Hf2Pd3Cu4 [C2/m] by r2SCAN meta-GGA -> field gradient Vzz (Hf) 9.74 ×10²¹ V/m², field gradient's asymmetry (Hf) 0.12, quadrupole coupling size (Hf) 794 MHz, highest NQR line (Hf) 170 MHz